{"formula": "Mo9NbTa2", "sg": "Immm, no. 71", "xc": "r²SCAN+SOC", "remark": "doubtful: it includes the strain energy of another functional's geometry", "energy of mixing from NbMo3 and TaMo3 in the Fm-3m structure [meV/atom]": -0.104}